DFT results

## ordered ZnSe<sub>0.25</sub>S<sub>0.75</sub> [P-43m], Rh<sub>Zn</sub> defect, chemically ordered alloy
DD-RSH-CAM results
zero-phonon line (ZPL) for hole capture at q = -1: 2.62 eV
d<sub>FC</sub> (hole capture, initial charge state -1): 0.45 eV
mean energy of the phonons coupled to hole capture by a centre of charge -1: 23 meV
lower bound on the Huang–Rhys factor S for hole capture in charge state -1: 19.3
classical nonradiative hole-trapping barrier (defect charge -1 before capture): 2.59 eV
E<sub>em</sub> (radiative h⁺ capture, initial charge -1): 2.17 eV

## tetragonal SnO, As<sub>i</sub> defect
DD-RSH-CAM results
remark: an unsure finite-size correction; a lower state may be missing; this method missed its lab check on levels
zero-phonon line for electron capture in charge state 0: 0.35 eV
E<sub>rel</sub> (e⁻ capture at q = 0): 0.49 eV
mean energy of the phonons coupled to electron capture by a center of charge 0: 39 meV
lower bound on the HR factor for electron capture at charge 0: 12.7
classical electron capture barrier for charge state 0: 0.01 eV